tetragonal CaNi4Sn2 (I4/mcm, No. 140), substitutional Pt impurity at the Ni site (Pt_{Ni}), site fraction 1/16; r2SCAN+rVV10 (remark: doubtful: it includes the strain energy of another functional's geometry); substitution energy -0.6 eV
monoclinic Si2Ge3C3 (Cm, No. 8); GFN1-xTB (tight binding); volume 15 Å³ per atom
w-indium(III) nitride, substitutional Na impurity at the In site (Na_{In}), site fraction 1/24; r2SCAN meta-GGA; substitution energy 3.5 eV
tetragonal MgB2S4 (I4/m, No. 87), (100) face, film thickness 13.5 Å; HISS; ionization potential 7.2 eV
Sc2AlSi2 (P4/mbm), neutral Si-on-Sc antisite, 30-atom cell, from the pure elements; r2SCAN meta-GGA; defect formation energy 4.1 eV
SnS2 (R-3m), Mg substituting for Sn (site 1 of 2), 1 in 12; HSE06 hybrid DFT (remark: doubtful: it includes the strain energy of another functional's geometry); substitution energy 1.7 eV
triclinic NaFeSO4F (P-1, No. 2), substitutional N impurity at the O site (N_{O}) (site 4 of 4), site fraction 1/16; GGA-PBEsol; computed widest gap near the Fermi level 1.080 eV; computed gap between filled and empty levels 0.000 eV
tetragonal LaCr2Si2C (P4/mmm, No. 123), neutral Si-on-Cr antisite (Si_{Cr}), supercell of 24 atoms; r2SCAN meta-GGA; mean outward shift of the defect site's first shell of neighbours 0.024 Å; largest shift of a host atom 0.117 Å
monoclinic BaZrWN4 (P21/m, No. 11); GGA-PBEsol; energy of formation -1.0 eV per atom
monoclinic MgAg3ZnGa (P21/m, No. 11); HSE06 hybrid DFT (remark: doubtful: it includes the strain energy of another functional's geometry); energy of formation -0.1 eV per atom
monoclinic Cs2Rh2Se3S (Cm, No. 8); M05; computed band gap 2.6 eV
tetragonal CoNi2Cu (P4/mmm, No. 123), (110) face, film thickness 3.5 Å; HSE12s; computed band gap 0.0 eV
quadruple perovskite SrFe4Cu3O12 (Im-3), Ag substituting for Cu, 1 in 6; GGA-PBEsol (remark: doubtful); substitution energy 1.4 eV
tetragonal Ba2YAg3Bi4 (P-4m2, No. 115), neutral H interstitial (H_{i}), 30-atom supercell, elemental reference states; r2SCAN+D3(BJ); defect formation energy -0.6 eV
monoclinic InGa5Se5S (Cm, No. 8), freestanding sheet, layer count 2; r2SCAN+D3(BJ) (remark: doubtful); ionization potential 5.6 eV
CoNiSi2 (P21), (001) surface, 13.3 Å film; vdW-DF2; work function 4.8 eV
triclinic Pb7S5Se2 (P-1, No. 2), (100) face, film thickness 8.2 Å; r2SCAN meta-GGA; surface energy 0.4 J/m²
orthorhombic YbCuBi (Cmc21, No. 36), substitutional Zn impurity at the Cu site (Zn_{Cu}), site fraction 1/8; HSE06 hybrid DFT (remark: doubtful); density of states within about 0.4 eV of the Fermi level 0.167 states/eV per atom
monoclinic Rb4CdZnSn2 (C2/m, No. 12); r2SCAN+rVV10 (remark: doubtful: it includes the strain energy of another functional's geometry); energy of formation -0.2 eV per atom
CaFeO2Cl (C2/m), (100) surface, 18.7 Å film; HSE06 hybrid DFT (remark: not the ground state); net moment 0.9 μB per atom
orthorhombic Ba3Mg6Pt3AgAu2 (Fmm2, No. 42); HSEsol; density of states within about 0.4 eV of the Fermi level 0.362 states/eV per atom
tetragonal Al7As5Sb2 (I-4m2, No. 119); DD-r2SCANH; computed widest gap near the Fermi level 1.858 eV; computed gap between filled and empty levels 1.858 eV
monoclinic NbMo3S3Se5 (Cm, No. 8); rev-vdW-DF2; density of states within about 0.4 eV of the Fermi level 0.336 states/eV per atom
Ta3W, slab model of the (110) surface, thickness ≈ 9 Å; r2SCAN meta-GGA; work function 4.9 eV